3-hexyne adsorbed on bare Cu(111) (coverage 0.67 per nm², intact) was studied in rev-vdW-DF2, where its shortest C_ads–Cu_surf bond distance equals 2.08 Å.